We ran r2SCAN+rVV10 on monoclinic (P21/c) Hf0.5Zr0.5O2 with Si on 6.25% of the cation sites (clamped to the polar phase's (001) plane at -2% biaxial strain, in its own lowest orientation, one quasi-random Hf15Zr15Si2O64 cell) (remark: the monoclinic phase is strongly distorted) and found that its mean Bader net atomic charge on silicon is 3.30 e, its mean Bader net atomic charge on hafnium is 2.72 e, its mean Bader net atomic charge on zirconium is 2.68 e and its mean Bader net atomic charge on oxygen is -1.37 e.